{"compound": "hafnium–iridium neutral-atom pair in isolation", "system": "lowest-energy state found, classical scattering from the repulsive branch, as a function of c.m. collision energy", "method": "scalar-relativistic LDA", "remark": "not checked against measurements", "transport cross-section σtr at E = 100 eV [Å²]": 4.95, "transport cross-section σtr at E = 300 eV [Å²]": 3.45, "transport cross-section σtr at E = 1000 eV [Å²]": 2.13, "transport cross-section σtr at E = 3000 eV [Å²]": 1.27}
{"compound": "rhombohedral-stacked MoS₂ bilayer in the AbA BcB configuration", "system": "biaxial strain ε = -4%, site order: bottom to top, uppercase = anion", "method": "r²SCAN+rVV10", "remark": "not checked against measurements", "valence band maximum at the K point with respect to the top-surface vacuum level [eV]": -6.022, "projected weight of the highest-energy valence band state on layer 1 from the bottom [%]": 0.00, "projected weight of the highest-energy valence band state on layer 2 from the bottom [%]": 100, "energy of the conduction band bottom at 0.54 of the Γ-to-K line with the top-side vacuum level set to zero [eV]": -4.347, "fraction of the CBM probability density in layer 1 from the bottom [%]": 56, "fraction of the CBM probability density in layer 2 from the bottom [%]": 44}
{"compound": "the aqueous cleavage of the Si-N bond of Si(NH2)2(OH)-NHSiH3 (a cluster model of silicon nitride) by H2SO4", "system": "3 further explicit waters, etchant at 1 mol/L, its parts already together, associative path", "method": "ωB97M-V/SMD//B3LYP-D4", "remark": "this method missed its lab check; probably overstates the barrier, as another protonated group would leave first; ωB97M-V's Si-N barriers are far below those from measured etch rates", "ΔE‡_elec(gas) contribution to ΔG‡ (25 °C) [kJ/mol]": 107.7, "continuum solvation contribution to the Gibbs energy of activation at 25 °C [kJ/mol]": -77.9, "zero-point vibrational energy (ZPVE) contribution to the Gibbs energy of activation at 25 °C [kJ/mol]": 3.8, "ΔH_therm contribution to ΔG‡(25 °C) [kJ/mol]": -3.4, "−TΔ‡S (25 °C) [kJ/mol]": 8.0}
{"compound": "ZnO", "space_group": "P6₃mc, #186", "system": "Na interstitial at the (0001) I2 stacking fault, defect charge of +1", "method": "r2SCAN meta-GGA", "remark": "not checked against measurements", "minimum segregation energy over sites in the planar fault, for the side of the polar fault on which the defect has the lower energy, negative if bound to the fault [eV]": 0.739, "dopant segregation energy at the most favorable site near the fault, taken from the side of the polar fault with the lower dopant energy, negative values meaning segregation is favored [eV]": 0.004}